{"formula": "clean (100) surface of germanium with p(2×2) ordering of buckled dimers", "case": "surface Ge atom (bonded to 3 Ge, and to Al of the adsorbate; 0.2 Å below the adsorbate-free surface's top heavy atom) beside intact adsorbed AlMe2(OiPr), adsorbate coverage of 0.78 per nm²", "xc": "r2SCAN ΔSCF on r2SCAN+rVV10 geometries", "remark": "its lab check passed, but had no case like this; a 3p hole stands in for the 3d one", "core-level Ge 3d5/2 binding energy (from the vacuum level of the adsorbate-free surface, calibrated to one measured line) [eV]": 33.37, "core-level Ge 3d5/2 binding-energy shift (relative to the substrate's own line) [eV]": -0.43, "initial-state part of the Ge 3d5/2 shift (relative to the substrate's own line) [eV]": -0.48, "final-state (screening) part of the Ge 3d5/2 shift (relative to the substrate's own line) [eV]": 0.05}
{"formula": "p(2×2) asymmetric-dimer phase of clean Si0.5Ge0.5(100)", "case": "surface Ge atom (bonded to Si and Ge, and to F and N of the adsorbate; 0.4 Å below the adsorbate-free surface's top heavy atom) beside reacted NF3 (split into FN (on Ge and Si), F (on Si) and F (on Ge)), adsorbate coverage of 0.82 per nm²", "xc": "PBEsol ΔSCF on r2SCAN+rVV10 geometries", "remark": "one random arrangement of the alloy; a 3p hole stands in for the 3d one; other products may be lower", "core-level Ge 3d5/2 binding energy (from the vacuum level of the adsorbate-free surface, calibrated to one measured line) [eV]": 35.09, "core-level Ge 3d5/2 binding-energy shift (relative to the substrate's own line) [eV]": 1.16}
{"formula": "bare, unpassivated (001) surface of the monoclinic polymorph of HfO2", "case": "Ge atom (bonded to 4 H) of intact adsorbed GeH4, adsorbate coverage of 0.95 per nm²", "xc": "HSE06 ΔSCF on r2SCAN+rVV10 geometries", "remark": "its lab check passed, but had no case like this; the surface is metastable, as it has a lower form; a 3p hole stands in for the 3d one; at best metastable, as a reacted form is lower", "core-level Ge 3d5/2 binding energy (from the vacuum level of the adsorbate-free surface, calibrated to one measured line) [eV]": 36.75}